DFT results

## tetragonal CoBe2Si3 [I4cm]
r2SCAN results
volume per atom: 11.8 A^3/atom

## MoO2 [Fm-3m]
r²SCAN+U results
ΔHf: -2.08 eV atom⁻¹
expt.: MoO2 (P21/c): formation enthalpy -588 kJ/mol (298 K)

## cubic Mg3InO4 [Pm-3m]
r2SCAN results
volume per atom: 11.1 A^3/atom

## Tl2W3Te7I6 [P31m], (3-1-21) surface
r²SCAN+rVV10 results
remark: perhaps lowered by a distortion
surface energy σ: 0.18 J m⁻²

## tetragonal InNb4O5F [P4/mmm]
r2SCAN results
magnetic moment per atom: 0.00 μ_B/atom

## BaThO3 [Pm-3m]
r2SCAN results
shear modulus μ: 54 GPa
elastic modulus: 140 GPa

## Li4CoCuN2 [P6/mmm]
HSE06 results
calculated energy gap: 0.60 eV

## orthorhombic Lu3GaSe2 [Immm]
r2SCAN results
electrical resistivity due to phonon scattering at room temperature in the direction of highest conductivity, calculated with r²SCAN: 19.80 μΩ·cm
resistivity ratio of the least conductive to the most conductive direction at the r2SCAN level: 1.65
phonon-limited resistivity at 77 K from the Ziman formula (r2SCAN): 4.18 μΩ·cm
phonon-limited (1/ρ)(dρ/dT) at room temperature from r2SCAN: 0.355 % per K
electron momentum relaxation time at room temperature (Drude model): 23.4 fs
Drude plasma frequency calculated with r2SCAN: 2.95 eV

## rhombohedral Bi7Te [R-3m]
r²SCAN+rVV10 results
middle principal plasma frequency normalised by the highest: 1
solar absorptance of a flat surface: 28 %
visible light transmission (VLT) at 10 nm film thickness: 12 %
quasi-static Q_LSPR (−ε1/ε2) at 633 nm: 0.67
reflectivity at 633 nm: 77 %
reflectance contrast between polarisations at 633 nm: 1 points

## TeO2 [P42/mnm]
HSE06 results
magnetic moment per atom: 0.00 μ_B/atom

## GeNb9O9Cl20F [Cm]
r²SCAN+D4 results
shear modulus μ: 19 GPa
elastic modulus: 46 GPa

## monoclinic Ba(IO3)2·H2O [C2/c]
r²SCAN+rVV10 results
calculated energy gap: 4.17 eV

## Cu3TaTe3Se [R3m], temperature: 600, bands: hse06, carriers: electrons, doping: 19
AMSET without the carriers' screening of phonons (r²SCAN's bands fitted to HSE06's, with spin-orbit coupling) results
AMSET-predicted Seebeck coefficient α at 600 K for 10¹⁹ cm⁻³ electron doping: -520 μV/K
AMSET-calculated power factor (PF) at 600 K, maximised over electron concentration: 29.8 μW/(cm K²)
AMSET power factor at 600 K and optimal electron doping along the most favourable axis: 30.5 μW/(cm K²)
thermoelectric power factor (PF) anisotropy ratio, best/worst axis, with electron doping optimised for the best axis (AMSET, T = 600 K): 1.0
peak n-type ZT at 600 K with an assumed lattice thermal conductivity: 1.19

## tetragonal PdGa3 [P42/mnm]
r²SCAN, for the best-conducting or the mean polarisation results
energy of the lowest-lying plasmon mode for the most conducting or the mean polarization: 13.58 eV

## monoclinic Li2NiHfO4 [P2/c], temperature: 300
Boltzmann equation in r²SCAN+U results
mean relative phonon linewidth at room temperature (r2SCAN+U): 8.1 %

## Ti3Ta2Ge3 [P63/mcm]
r2SCAN results
magnetic moment per atom: 0.00 μ_B/atom

## cubic Sr2BiI [Fd-3m]
r²SCAN+rVV10 results
bulk modulus B: 25 GPa

## orthorhombic AlGe8Sb [Imm2]
r²SCAN+rVV10 results
bulk modulus B: 68 GPa

## monoclinic NaAuO2 [C2/m]
HSE06 results
calculated energy gap: 2.99 eV

## triclinic La7Mo7O30 [P-1]
r²SCAN+U results
shear modulus μ: 56 GPa
elastic modulus: 144 GPa

## cubic Mn3Fe2 [P4132]
r2SCAN results
remark: the magnetic order is undecided
maximum local magnetic moment: 3.83 μ_B
μ_0M_s: 1.34 T
absolute value of the spin polarization at EF: 28 %
magnetic energy difference ΔE = E_other − EFM (lowest-energy other order): -99 meV per magnetic atom

## Y2MoO6 [C2/c]
HSE06 results
calculated energy gap: 3.43 eV

## monoclinic NiReO4 [P2/c]
r2SCAN results
ρ: 8.21 g/cm³
signed distance to the hull of all other phases (positive above): 28 meV atom⁻¹
cohesion energy: 5.47 eV atom⁻¹
DOS at the Fermi level: 0.30 per eV per atom

## monoclinic Pr2MgNiO6 [P21/c]
PBEsol results
ρ: 6.86 g/cm³